Calculated properties

crystal; space group; functional; formation energy from the elements [eV/atom]
Ta3NbMo2; P4/mmm; r²SCAN; -0.13
Ba4Zn2In; R-3m; PET-OMAD-S (machine-learned potential); -0.16